Calculated properties

crystal  symmetry  system  method  calculated min. direct gap [eV]  observed
Cu2 In1 O4 Sc1  C2/m  under uniaxial strain of +3% in the [001] direction  r²SCAN  1.621  -
Cd1 Hg2 Te3  C2  under uniaxial strain of +3% in the [100] direction, other dimensions fixed  HSE06@PBE  1.381  -
cubic perovskite CsHgF3  Pm-3m  +2.4% biaxial strain in the (001) plane  RPBE  2.129  -
wurtzite CdS  P63mc  at 3 GPa  PBE0  2.813  CdS (greenockite, P63mc) at ambient pressure: band gap = 2.4 eV